Calculated properties

a fit to the RPA's screening (on r²SCAN's bands) gives F6NaP (R3) an inverse range of the screening of 1.49 Å⁻¹.

a fit to the RPA's screening (on r²SCAN's bands) predicts that K2P3 (Fmmm) has an inverse range of the screening of 1.15 Å⁻¹.

a fit to the RPA's screening (on r²SCAN's bands) predicts that Au2Cs4O (I-42m) has an inverse range of the screening of 1.12 Å⁻¹.

a fit to the RPA's screening (on r²SCAN's bands) predicts that Cl4O3SSe (R-3) has an inverse range of the screening of 1.23 Å⁻¹.

a fit to the RPA's screening (on r²SCAN's bands) gives Cl2KNa (I41/amd) an inverse range of the screening of 1.27 Å⁻¹.

a fit to the RPA's screening (on r²SCAN's bands) gives CaCl3K (R3c) an inverse range of the screening of 1.27 Å⁻¹.

a fit to the RPA's screening (on r²SCAN's bands) gives Be4TeSe3 (I-42m) an inverse range of the screening of 1.27 Å⁻¹.

a fit to the RPA's screening (on r²SCAN's bands) predicts that CaP2Zn2 (P-3m1) has an inverse range of the screening of 1.29 Å⁻¹.